Calculated properties

formula, space group, system, method, remark, change in unrelaxed cleavage energy per O atom with respect to the pristine crystal [eV], rigid-block cohesive strength estimated at the separation of maximum traction in PBEsol [GPa], relative change in cohesive strength vs. the pure crystal (estimated at the separation where the PBEsol traction peaks) [%]
Co (cobalt), P63/mmc, "(0001) cleavage with O occupying interstitial sites on the fracture plane, oxygen sheet concentration 4.78/nm², equivalent to 1 in every 4 primitive planar cells, neutral supercell, split at an interlayer distance of 1.98 Å", r2SCAN+rVV10 on rescaled PBEsol geometries, not checked against measurements, -2.20, 26.3, -28.7